{"formula": "amorphous InGaZnO4 quenched at 270 K/ps", "case": "Zn atom (bonded to 5 O at 1.95 to 2.14 Å), quenched, defect-free, sample ID 7", "xc": "r²SCAN", "remark": "such values missed their lab check; a learned potential made the glass", "QCC C_Q for Zn-67 [MHz]": -6.6, "asymmetry parameter η of the electric field gradient tensor": 0.46}